Computed values

Crystal & System & Functional & Remark & Energy barrier for polarization reversal [meV per formula unit] & Total energy change on polarization reversal with the dopant configuration frozen [meV per formula unit] & Half the switched polarization along c [μC cm⁻²] \\
\hline
polar Pca2₁ HfO₂ containing Mg on 3.12% of cation sites together with compensating O-site vacancies on 1.56% of O sites & (001) film with εxx = εyy = +1% in the film plane, one Hf₃₁MgO₆₃ SQS supercell, all polar units switched together via the tetragonal phase & r²SCAN+rVV10 & not checked against measurements; the tetragonal structure is distorted & 67.5 & 8.8 & 46.9 \\